DFT results

At the r2SCANh level, the neutral Cs vacancy (VCs) (site 2 of 2) in cesium carbide (CsC) (P31m, no. 157) (36-atom simulation cell) shows a calculated widest gap near the Fermi level of 3.529 eV, a net spin moment of the cell of 1 μB and a largest spin moment on one atom of 0.043 μB. According to HSE06, Zn replacing Ag (ZnAg) (5-fold site) in Ag<sub>2</sub>S<sub>2</sub>O<sub>7</sub> (P-1, no. 2) (substitution level 1/8) has a calculated widest gap near the Fermi level of 2.789 eV and a calculated gap between filled and empty levels of 0.000 eV.